Calculated properties

binary-encounter-Bethe (BEB) theory on G0W0 levels//ωB97X-D3(BJ) predicts that gaseous AsF5 (name: arsenic pentafluoride) (remark: not checked against measurements) has an electron-impact total ionization cross section (TICS) at 20 eV of 0.708 Å², an electron-impact total ionization cross section (TICS) at 30 eV of 3.22 Å², an electron-impact total ionization cross section (TICS) at 50 eV of 6.16 Å², an electron-impact total ionization cross section (TICS) at 70 eV of 7.49 Å², an electron-impact total ionization cross section (TICS) at 100 eV of 8.18 Å² and an electron-impact total ionization cross section (TICS) at 200 eV of 7.65 Å².